Simulation summary

RuRhInSb4 (space group P21/c) was studied in r2SCAN+rVV10, where its formation energy from the elements equals -0.3 eV per atom.
CoMoF7 (space group Cmmm) was studied in r2SCAN+U+rVV10, where its formation energy from the elements equals -2.4 eV per atom.